DFT results

Q: What does r²SCAN give for SrAl2Ge2O8 [C2/c]?
A: The distance to the next valence band is 0.00 eV.

Task: estimate the r²SCAN result for Cu2ZnSiSe2S2 [Fmm2].
Answer: distance to the next valence band 0.01 eV

Task: estimate the r2SCAN+rVV10 result for tetragonal RbFr₂H₃ [I4/mmm, No. 139].
Answer: distance to the next valence band 0.09 eV

Task: estimate the r²SCAN result for rhombohedral ScAuBa₂O₆ [R3̄m, No. 166].
Answer: distance to the next valence band 0.02 eV

Q: What does r²SCAN give for orthorhombic VIn₃O₇ [Cmcm, No. 63]?
A: The distance to the next valence band is 0.00 eV.

Task: estimate the r2SCAN+rVV10 result for monoclinic C₇H₄CdN₄O₃ [P2₁/c, No. 14].
Answer: distance to the next valence band 0.00 eV

Q: What does r²SCAN give for tetragonal ordered Mg₀.₂₅Zn₀.₇₅Se [I4̄2m, No. 121]?
A: The distance to the next valence band is 0.00 eV.

Task: estimate the r2SCAN+rVV10 result for Li2ZrBr6 [P-31m].
Answer: distance to the next valence band 0.02 eV

Q: What does r2SCAN+rVV10 give for cubic SnMgCs₂Br₆ [Fm3̄m, No. 225]?
A: The distance to the next valence band is 0.88 eV.

Task: estimate the r2SCAN+rVV10 result for triclinic C₃₀H₃₈O₆ [P1̄, No. 2].
Answer: distance to the next valence band 0.23 eV

Q: What does r2SCAN+rVV10 give for rhombohedral TiSc₃Cs₃S₈ [R3̄m, No. 166]?
A: The distance to the next valence band is 0.00 eV.

Task: estimate the r2SCAN+rVV10 result for C2H10GaN [C2/c].
Answer: distance to the next valence band 0.00 eV

Task: estimate the r2SCAN+rVV10 result for orthorhombic AgRbCs₂Cl₄ [Cmcm, No. 63].
Answer: distance to the next valence band 0.00 eV

Q: What does r²SCAN give for triclinic AgH₂As₃O₉ [P1̄, No. 2]?
A: The distance to the next valence band is 0.17 eV.

Q: What does r2SCAN+rVV10 give for barberiite (NH₄BF₄)?
A: The distance to the next valence band is 0.00 eV.

Q: What does r²SCAN give for monoclinic PbAg₂GeF₈ [P2/m, No. 10]?
A: The distance to the next valence band is 0.24 eV.